First-principles data

PBE predicts that Pt10In2CS (space group Pmmm) (at 3 GPa) has a longest In–X distance (X = first-shell neighbor) of 2.957 Å and a ΔV/V of -1.504 %.

PBEsol predicts that monoclinic In$_{4}$AlAs$_{5}$ (space group Cm, no. 8) (-3% axial strain in the [010] direction) has a longest In–X distance (X = first-shell neighbor) of 2.643 Å and an average lateral strain of 0.851 %.

PBEsol predicts that InGa3O6 (space group Cm) (-1% biaxial strain in the (010) plane) has a longest In–X distance (X = first-shell neighbor) of 2.189 Å and a strain perpendicular to the (010) plane of 0.661 %.

PBE gives orthorhombic AgCdInSb$_{2}$ (space group Cmc2$_{1}$, no. 36) ((001)-plane biaxial strain: +1%) a longest In–X distance (X = first-shell neighbor) of 3.173 Å and a strain perpendicular to the (001) plane of -1.030 %.

PBE predicts that Sc5InN6 (space group C2/m) (+1% biaxial strain in the (001) plane) has a longest In–X distance (X = first-shell neighbor) of 2.356 Å and a strain perpendicular to the (001) plane of -0.652 %.

PBE predicts that monoclinic In$_{4}$NPAs$_{2}$ (space group Pm, no. 6) (-1.2% axial strain in the [010] direction) has a longest In–X distance (X = first-shell neighbor) of 2.644 Å and an average lateral strain of 0.315 %.

PBE predicts that In3Sn (space group Cmmm) (+1.5% biaxial strain in the (010) plane) has a longest In–X distance (X = first-shell neighbor) of 3.661 Å and a strain perpendicular to the (010) plane of -1.424 %.

PBEsol predicts that monoclinic Ni$_{3}$Cu$_{3}$InBi (space group Pm, no. 6) ((001)-plane biaxial strain: +1%) has a longest In–X distance (X = first-shell neighbor) of 2.854 Å and a strain perpendicular to the (001) plane of -1.016 %.

r2SCAN gives orthorhombic InAl$_{2}$As$_{2}$Sb (space group Imm2, no. 44) (-2% axial strain in the [001] direction) a longest In–X distance (X = first-shell neighbor) of 2.760 Å and an average lateral strain of 0.679 %.

PBEsol predicts that orthorhombic CdIn (space group Pmmn, no. 59) ((001)-plane biaxial strain: -3%) has a longest In–X distance (X = first-shell neighbor) of 3.596 Å and a strain perpendicular to the (001) plane of 6.437 %.

r2SCAN predicts that monoclinic Au$_{9}$InSn$_{2}$ (space group P2, no. 3) ((001)-plane biaxial strain: +1.2%) has a longest In–X distance (X = first-shell neighbor) of 3.134 Å and a strain perpendicular to the (001) plane of -1.848 %.

PBE gives orthorhombic In$_{3}$GaTe$_{2}$Se$_{2}$ (space group F222, no. 22) a longest In–X distance (X = first-shell neighbor) of 3.548 Å.

PBE predicts that monoclinic CuInTe$_{2}$ (copper indium ditelluride) (space group C2/m, no. 12) ((100)-plane biaxial strain: -0.5%) has a longest In–X distance (X = first-shell neighbor) of 3.067 Å and a strain perpendicular to the (100) plane of 0.565 %.

PBEsol gives In2GaBi3 (space group C222) a longest In–X distance (X = first-shell neighbor) of 3.818 Å.

r2SCAN gives monoclinic InAlN$_{2}$ (space group Cm, no. 8) ((100)-plane biaxial strain: +2.4%) a longest In–X distance (X = first-shell neighbor) of 2.225 Å and a strain perpendicular to the (100) plane of -1.649 %.

r2SCAN predicts that monoclinic In$_{2}$Al$_{4}$NP$_{5}$ (space group Cm, no. 8) (+0.75% axial strain in the [100] direction) has a longest In–X distance (X = first-shell neighbor) of 2.541 Å and an average lateral strain of -0.201 %.